First-principles data

With HISS, we obtain for a Si vacancy with added 2 H near the interface of SiO2 on 4H-SiC(11-20) (2.3 Å from interface 1, 4H-SiC side) (remark: one site in one model; a broken-symmetry spin state; the same calculation in HSE06 missed its lab check) a 0/-1 CTL referenced to the 4H-SiC VBM of 1.99 eV.